compound & space group & system & method & lowest optical phonon at the zone centre (negative if imaginary) [cm⁻¹] \\
\hline
CuAl2-type Ta₂Ni & No. 140 & -1.5% (001) biaxial strain & DFT (PBEsol) & 76.78 \\
zirconium disulfide & No. 227 & - & MACE-MPA-0 (machine-learned potential) & 45.46 \\